{"formula": "CH₃CH₂OH(a) → CH₃CHOH(a) + H(a) on the Rh(111) surface with a preadsorbed fluorine density of 9.9 atoms/nm²", "case": "surface cell area 1.01 nm²", "xc": "harmonic transition-state theory on r2SCAN+rVV10//rev-vdW-DF2", "remark": "the same calculation in rev-vdW-DF2 missed its lab check on clean surfaces' barriers; includes a transfer of charge that depends on the cell, and is probably overstated; the slab's lower magnetic state isn't used", "base-10 logarithm of the per-site reverse rate constant in s⁻¹ at 300 °C and unit coverages": 2.3}
{"formula": "a-In–Ga–Zn–O with cation ratio In:Ga:Zn = 3:2:1", "case": "O atom (bonded to 3 In and 1 Ga; 2.74 Å from the defect) at an O vacancy (charge 0; the missing O was bonded to 2 In and 1 Ga; nearest metals In at 1.7 Å, In at 1.9 Å, Ga at 2.6 Å, Ga at 3.1 Å and Ga at 3.4 Å)", "xc": "LAK on r2SCAN geometries", "remark": "such values missed their lab check; a learned potential made the glass", "oxygen-17 quadrupolar coupling C_Q [MHz]": -1.31}
{"formula": "Co(0001) (clean surface)", "case": "surface Co atom (bonded to 9 Co, and to W of the adsorbate; 0.1 Å below the adsorbate-free surface's top heavy atom) beside reacted WOCl4 (split into Cl3OW (on Co) and Cl (on Co)), at a coverage of 1.19/nm²", "xc": "RPBE ΔSCF on r2SCAN+rVV10 geometries", "remark": "its lab check passed, but had no case like this; other products may be lower; about the mean of a spin-split line", "binding energy offset of the cobalt 2p3/2 photoemission peak from the substrate's own peak [eV]": 0.18}
{"formula": "zircon-type ZrSiO₄", "case": "Be incorporated on the Zr sublattice", "xc": "DD-RSH-CAM", "max. stable charge state q [e]": 3, "lowest value of q among the stable charge states [e]": -2}
{"formula": "SiO₂/Si(001) interface", "case": "Si dangling bond (backed by three Si, a centre of the Pb family) near the interface, 0.9 Å into the Si from interface 1, total charge 0, reaction: Si-F + H2O → Si-OH + HF", "xc": "HSE06", "remark": "one path at one site in one model; the reactants have a lower arrangement; the products have a lower arrangement; not checked against measurements", "reaction energy [eV]": 0.02}
{"formula": "gaseous IrOBr4", "case": "name: tetrabromooxoiridium", "xc": "G0W0@ωB97X-D3(BJ)//ωB97X-D3(BJ)", "remark": "not checked against measurements", "ionisation energy of occupied level 19, counted from the highest, degenerate levels grouped [eV]": 16.5, "ionisation energy of occupied level 20, counted from the highest, degenerate levels grouped [eV]": 16.8, "ionisation energy of occupied level 21, counted from the highest, degenerate levels grouped [eV]": 23.7, "ionisation energy of occupied level 22, counted from the highest, degenerate levels grouped [eV]": 25.2, "ionisation energy of occupied level 23, counted from the highest, degenerate levels grouped [eV]": 30.2, "ionisation energy of occupied level 24, counted from the highest, degenerate levels grouped [eV]": 31.3}
{"formula": "ordered Hf₀.₅Zr₀.₅O₂", "sg": "Pc", "case": "H-Al pair (Hᵢ–Al_Zr), polar orthorhombic phase, Hf and Zr in alternate (001) planes, charge -1, spin 1/2, about C1 symmetry, nucleus: O with 1 H at 0.98 Å, 1 Al at 1.94 Å, 1 Zr at 2.39 Å and 1 Hf at 2.40 Å, 2.39 Å from the atom with the most spin", "xc": "DD-PBE0 on HSE06 geometries", "remark": "this charge is never the stable one", "¹⁷O Fermi contact term [MHz]": -23.3, "anisotropic ¹⁷O hyperfine coupling constant b (A∥ = a + 2b) [MHz]": -0.71, "¹⁷O NQCC [MHz]": -4.98, "net spin within the atom's Voronoi cell [electrons]": 0.043}
{"formula": "AlN", "case": "Si-O pair (Si_Al–O_N), charge -1, spin 1/2, about Cs symmetry, nucleus: Al with 4 N at 1.87 to 1.91 Å, 5.13 Å from the atom with the most spin, mean of 2 alike", "xc": "DD-PBE0 on HSE06 geometries", "e²qQ/h of ²⁷Al [MHz]": 3.26, "net spin within the atom's Voronoi cell [electrons]": 0.006}